Calculated properties

| Formula | Symmetry | Case | Theory | Remark | N 1s XPS binding energy shift from the pristine host (initial-state approximation, one atom 2.9 Å away from the defect center) [eV] | N 1s XPS binding energy shift from the pristine host (initial-state approximation, one atom 3.3 Å away from the defect center) [eV] | N 1s XPS binding energy shift from the pristine host (initial-state approximation, one atom 3.5 Å away from the defect center) [eV] |
|---|---|---|---|---|---|---|---|
| beta-Si3N4 | P63/m | Ti on Si's site next to interstitial H, charge +1 | DFT-r2SCAN | such values missed their lab check | 0.65 | 0.64 | 0.69 |